Simulation summary

We ran r2SCAN+rVV10 on initially bare Ir(111), after adsorbing 11.8 O per nm² (0.76 nm² cell) (remark: a rebuilt layer, which a real surface needn't reach) and found that its number of broken back bonds in the cell is 5.

We ran PBE0-D3(BJ)//ωB97X-D3(BJ) on the reactant complex of the gas-phase abstraction Co(Me-amd)2 + H → Co(CH3NC(CH3)NCH2)(Me-amd) + H2 (triplet; Me-amd: N,N'-dimethylacetamidinate) (remark: not checked against measurements) and found that its enthalpy at 298 K relative to the separated reactants is -98.1 kJ/mol.

We ran PBEsol on HSE06 geometries on Zn on Si's site in 3C-SiC in F-43m (3C polytype, charge 0, spin 1, about C3v symmetry, nucleus: Si with 4 C at 1.85 to 1.89 Å, 1.85 Å from the atom with the most spin, mean of 3 alike) (remark: the isotropic part lacks core polarization) and found that its isotropic ²⁹Si hyperfine coupling a is 7.07 MHz and its axial ²⁹Si hyperfine coupling b (A∥ = a + 2b) is 0.16 MHz.

When SiCl4 adsorbed on Si-terminated tetragonal MoSi2(112) precovered with 3.6 (Cp) per nm² (surface cell area 1.65 nm²) is calculated with rev-vdW-DF2 (remark: this method missed its lab check on clean surfaces; the search may have missed a lower arrangement of the layer), the adsorption energy (negative if bound) is -0.37 eV.

We ran r2SCAN-D4/SMD//B3LYP-D4 on the attack of HF₂⁻, accompanied by NH₄⁺, that cleaves the Ta–O bond of TaO(OH)₂-OTaO(OH)₂ (a molecular model of Ta₂O₅) in water (extra explicit H2O: 3, etchant: 1 mol/L, preassociated, pathway: metal binds incoming ligand first) (remark: this method missed its lab check; includes the metal's uptake of water; the metal may hold too few waters; forms with a further bridge, which can be much lower, were left out) and found that its Gibbs energy of the reactant complex relative to the separated reactants (25 °C) is -77.7 kJ/mol, its Gibbs energy of the first intermediate relative to the separated reactants (with the bond whole and a new group other than water on the metal, 25 °C) is -131.6 kJ/mol, its Gibbs energy of the third transition state relative to the separated reactants (2 H transfers, 25 °C) is -114.7 kJ/mol, its Gibbs energy of the third intermediate relative to the separated reactants (with the bond whole and a new group other than water on the metal, 25 °C) is -139.4 kJ/mol and its Gibbs energy of the product complex relative to the separated reactants (25 °C) is -130.8 kJ/mol.

We ran ωB97M-V//r2SCAN+rVV10 on the reaction O-H* + InMe2(OiPr) → O-InMe(OiPr)* + CH4 (first ligand exchange) on hydroxylated bixbyite In₂O₃(111) with 3.4×10¹⁴ cm⁻² bridging OH groups (1.78 nm² surface cell) (remark: r2SCAN+rVV10 missed its lab check on barriers) and found that its activation barrier (from the adsorbed state) is 1.80 eV, its transition-state energy (relative to the separated reactants) is -1.03 eV and its reverse barrier (from the adsorbed products) is 1.54 eV.

We ran HSE06 ΔSCF on r2SCAN geometries on an In atom (with a share of the trapped electrons; neighbours O at 2.09, 2.09, 2.10 and 2.20 Å; nearest metal In at 2.79 Å; 5.31 Å from the defect) at interstitial H (charge -1; as a hydroxyl; nearest metals Zn at 2.3 Å, Zn at 2.4 Å, In at 2.8 Å, Zn at 3.0 Å and In at 3.0 Å) in amorphous indium-zinc oxide (1:2 In:Zn) (remark: not checked against measurements; a learned potential made the glass; it may ionize in a larger cell; metals trap two of the electrons, and in HSE06 such forms are almost never as stable as charge +1; without the cell's charged background, about 0.2 eV higher per unit of positive charge) and found that its core-level In 3d binding-energy shift (relative to its element's mean in the defect-free film) is -0.32 eV.

We ran PBE0-D3(BJ)/SMD//B3LYP-D4 on the aqueous oxidation of the Si-H bond of Si(OSiH₃)(SiH₃)₂-H (a cluster model of silicon's native oxide) by H₂O₂ with HF (3 additional explicit water molecules, 1 M preassociated etchant, stepwise oxidation) (remark: this method missed its lab check) and found that its Gibbs energy of the reactant complex relative to the separated reactants (25 °C) is 28.5 kJ/mol, its Gibbs energy of the first transition state relative to the separated reactants (Si-O forms and 3 H transfers, 25 °C) is 72.8 kJ/mol, its Gibbs energy of the intermediate relative to the separated reactants (adduct, 25 °C) is 74.9 kJ/mol, its Gibbs energy of the second transition state relative to the separated reactants (H-O forms, Si-H breaks, O-O breaks and H transfer, 25 °C) is 89.5 kJ/mol and its Gibbs energy of the product complex relative to the separated reactants (25 °C) is -417.7 kJ/mol.

When an α-In2Se3-type monolayer of Al2S2Se (S-Al-S-Al-Se from the bottom) (the polar form is the one with its fourfold metal below, in the reversed form with its fourfold metal above, on the polar form's lattice) is calculated with HSE06 on r2SCAN+rVV10 geometries (remark: not checked against measurements), the energy relative to the polar form is 58.20 meV per 5-atom cell and the electrostatic potential step (vacuum above minus below) is 2.301 V.

When an N atom (in C9H17N2Zr; bonded to 2 C and Zr, and to Mo of the surface) of reacted ZrCp(NMe2)3 (split into C9H17N2Zr (on Mo and O) and C2H6N (on Mo)) on Mo(110), with half a layer of O in threefold hollows (2×1) (coverage 0.89 per nm²) is calculated with RPBE ΔSCF on r2SCAN+rVV10 geometries (remark: not checked against measurements; other products may be lower), the core-level N 1s binding-energy shift (relative to N bonded to 2 C and Zr in gaseous ZrCp(NMe2)3, a mean over 3 such atoms, after adding the adsorbate-free surface's work function) is 0.42 eV.

When substitutional defect Bi_Mo in an unsupported 2H-MoTe₂ sheet one monolayer thick is calculated with rev-vdW-DF2 (remark: not checked against measurements), the formation energy when neutral (from solid Bi and bcc Mo) is 3.60 eV.

We ran HSE06 ΔSCF on r2SCAN geometries on an O atom (neighbours Ga at 1.85 Å (which has 5 O), Ga at 1.87 Å (4 O), Ga at 1.95 Å (5 O); 2.57 Å from the defect) at an O vacancy holding one H (charge -1; as H on metal; the missing O was bonded to 3 Ga; nearest metals Ga at 1.7 Å, Ga at 1.7 Å, Ga at 2.0 Å, Ga at 3.3 Å and Ga at 3.3 Å) in Ga₂O₃ with an amorphous structure (remark: not checked against measurements; a learned potential made the glass; metals trap two of the electrons; without the cell's charged background, about 0.2 eV higher per unit of positive charge) and found that its core-level O 1s binding-energy shift (relative to its element's mean in the defect-free film) is -0.13 eV.

We ran DFT-r2SCAN on germanium replacing tungsten (GeW) in WSi₂ (tungsten disilicide) in I4/mmm, No. 139 and found that its Bader charge of Ge is 0.02 e, its magnetic moment of Ge is 0 μB, its relaxation volume is 7.7 Å³, its shortest Ge-Si distance is 2.68 Å and its shortest Ge-W distance is 3.16 Å.

When the band of the O-H stretch of OH bonded to Ga (2 modes per cell) at the reacting site after the step O-H* + MoO2Cl2 → O-MoO2Cl* + HCl on GaAs(110) with all Ga on-top sites singly occupied by OH and all As on-top sites by H (cell area 1.4 nm²) is calculated with r2SCAN+rVV10 (remark: not checked against measurements; the product may have lower forms), the infrared intensity (per cell, field normal to the surface) is 39 km/mol.

When one impact of a neutral 50 eV Kr atom on fluorinated (1̄11)-oriented surface of monoclinic-phase HfO₂ with fluorine at 18.3 atoms per square nanometre (incident along the surface normal, on a trajectory passing 1.14 Å from the F atom 1.0 Å above the top and 1.30 Å from the Hf atom 0.5 Å below the top, substrate at 0 K) is calculated with PBEsol on r2SCAN geometries (remark: not checked against measurements; a longer run might end differently; one trajectory, not a mean; too near zero to tell its sign), the lasting energy change (of the relaxed slab and whatever left it, at rest, over the untouched slab and the free projectile) is 0.39 eV.

We ran HISS on a Ge DB (Si3≡Ge•) near the relaxed-Si₀.₇₅Ge₀.₂₅(001)/SiO₂ interface (0.5 Å into the Si0.75Ge0.25 from interface 2, total charge 0, reaction: Ge• + H2O → Ge-OH + H) (remark: one path at one site in one model; the released atom ends up bonded, not free; not checked against measurements) and found that its forward barrier is 2.08 eV.